Computed values

amorphous ternary oxide containing gallium and zinc in a mole ratio of 2 to 1, O atom (bonded to 3 Ga and 1 Zn at 1.85 to 2.28 Å), defect-free, melt-quenched sample 1 / HSE06 on r2SCAN geometries (remark: such values missed their lab check; a learned potential made the glass) / C_Q (e²qQ/h) of ¹⁷O -3.70 MHz